Compound, Symmetry, Theory, Other spins edge below the valence band top [eV], Other spins edge above the conduction band bottom [eV]
ULiNa₂Br₆, No. 14, r²SCAN+U, 2.39, 0.25
Cu₃CeRb₂F₁₂, No. 166, r²SCAN+U, 0.09, 0.00
TiZnMg₃₀O₃₂, No. 123, r²SCAN+U, 3.81, 0.04
VKCsCl₆, No. 8, r²SCAN+U+rVV10, 0.48, 0.85
LuCuB5O10, Ibam, r²SCAN+U, 0.11, 2.98
NpRb₃F₇, No. 8, r²SCAN+U, 2.20, 0.59
Nb₂GdK₂RbO₈, No. 164, DFT-r2SCAN, 0.00, 0.21
MnWMoO6, Pc, r²SCAN+U, 0.19, 0.52
V₂MnBaK₂O₈, No. 164, r²SCAN+U, 1.07, 0.12
Rb2Ce2PaSe6, C2/m, r²SCAN+rVV10, 0.19, 0.14
NbNaCsF₆, No. 163, DFT-r2SCAN, 5.46, 0.45
LiCr(PO4)F, P-1, r²SCAN+U, 0.97, 1.08
C₈H₁₂Cl₆N₄O₂Re, No. 14, r²SCAN+rVV10, 1.25, 0.03
C₁₀H₁₂Br₄Cl₂CuN₂O, No. 2, r²SCAN+rVV10, 0.04, 1.37
Tl3YNp2Se6, C2/m, r²SCAN+rVV10, 0.68, 0.30
NpU₃Na₄N₈, No. 166, DFT-r2SCAN, 1.33, 0.16